{"formula": "monoclinic La2Gd2Cu2TiO10", "sg": "P2_1/c", "xc": "r²SCAN+U", "minimum optical phonon frequency at q = 0 [cm^-1]": 43}
{"formula": "monoclinic Al2VO5", "sg": "C2/c", "xc": "r²SCAN", "minimum optical phonon frequency at q = 0 [cm^-1]": 198}
{"formula": "Ca3InO4", "sg": "Pm-3m", "xc": "r²SCAN", "minimum optical phonon frequency at q = 0 [cm^-1]": 59, "highest Γ-point phonon frequency without LO–TO splitting [cm^-1]": 348}
{"formula": "Te2SeO7", "sg": "Pmn21", "xc": "r²SCAN+D4", "minimum optical phonon frequency at q = 0 [cm^-1]": 49, "highest Γ-point phonon frequency including LO–TO splitting [cm^-1]": 937, "out-of-plane ε_0": 11.91}